{"compound": "cubic Cs2InSbCl6", "space_group": "Fm-3m", "system": "(211) surface plane", "method": "r2SCAN+rVV10", "specific surface energy [J/m^2]": 0.20}
{"compound": "ScV3O9", "space_group": "C2/c", "system": "(111) surface", "method": "r2SCAN+rVV10", "remark": "perhaps lowered by a distortion", "specific surface energy [J/m^2]": 0.67}
{"compound": "Tb2MnO4(PO4)", "space_group": "I-4m2", "system": "(310) surface", "method": "r2SCAN+rVV10", "specific surface energy [J/m^2]": 1.03}
{"compound": "MgSi4(CN2)3N4", "space_group": "P2", "system": "(20-1) surface", "method": "r2SCAN", "remark": "may be polar", "specific surface energy [J/m^2]": 1.39}
{"compound": "SrLaRu2O6", "space_group": "Pmn21", "system": "(001) surface", "method": "r2SCAN", "specific surface energy [J/m^2]": 1.31}
{"compound": "gamma-Si3N4", "system": "(100) surface plane", "measured": "Si3N4 (phase not stated): mean surface energy 1.8 J/m² (clean powder)", "method": "r2SCAN+rVV10", "specific surface energy [J/m^2]": 2.99}
{"compound": "orthorhombic CuPS", "space_group": "Pnma", "system": "(011) surface plane", "method": "r2SCAN", "specific surface energy [J/m^2]": 0.47}
{"compound": "triclinic Y4Si3H4Br4F10", "space_group": "P-1", "system": "(1-11) surface plane", "method": "r2SCAN", "specific surface energy [J/m^2]": 0.42}
{"compound": "hexagonal LaMgPt", "space_group": "P-62m", "system": "(10-10) surface plane", "method": "r2SCAN", "specific surface energy [J/m^2]": 1.04}
{"compound": "orthorhombic CaCo2O4", "space_group": "Pnma", "system": "(100) surface plane, non-spin-polarized", "method": "r2SCAN+rVV10", "specific surface energy [J/m^2]": 1.81}
{"compound": "orthorhombic Cu2GeSe3", "space_group": "Pnma", "system": "(100) surface plane", "method": "r2SCAN", "specific surface energy [J/m^2]": 0.25}
{"compound": "V3CoBe3B2", "space_group": "P-62m", "system": "(10-12) surface, no spin", "method": "r2SCAN", "specific surface energy [J/m^2]": 3.50}
{"compound": "orthorhombic In4AsP3", "space_group": "Pmn21", "system": "(120) surface plane", "method": "r2SCAN+rVV10", "specific surface energy [J/m^2]": 0.72}
{"compound": "tetragonal BaPt2S3", "space_group": "P41212", "system": "(101) surface plane", "method": "r2SCAN", "remark": "may be polar", "specific surface energy [J/m^2]": 0.84}
{"compound": "cubic Ga4ON3", "space_group": "P-43m", "system": "(111) surface plane", "method": "r2SCAN", "specific surface energy [J/m^2]": 0.78}
{"compound": "NaBi2SbO6", "space_group": "Pa-3", "system": "(110) surface", "method": "r2SCAN+U", "specific surface energy [J/m^2]": 1.03}